Q: What does RPBE//rev-vdW-DF2 give for RhCl3 adsorbed on Al/Rh-terminated RhAl(110) (remark: the same calculation in rev-vdW-DF2 missed its lab check; some starts fell apart, so it may be short-lived)?
A: The energy of adsorption (negative = exothermic) is -3.01 eV and the formation energy relative to Rh(s), HCl(g) and H2(g) is -0.79 eV.

Task: estimate the r²SCAN result for an O atom (bonded to 3 In and 1 Zn; 3.86 Å from the defect) at interstitial H (charge +1; as a hydroxyl; nearest metals Zn at 2.4 Å, Ga at 2.5 Å, Ga at 2.5 Å, In at 2.6 Å and In at 3.0 Å) in low-density amorphous InGaZnO4 (5.53 g/cm³) (remark: such values missed their lab check; a learned potential made the glass).
Answer: ¹⁷O quadrupole coupling constant (C_Q) -2.52 MHz and electric-field-gradient (EFG) asymmetry η 0.83